First-principles data

formula; space group; case; method; result
CdInLiSe3; P21; -; r2SCAN+rVV10; theoretical band gap 1.8 eV
N2ZnZr; Pna21; (120) face; r²SCAN; surface energy 1.6 J/m2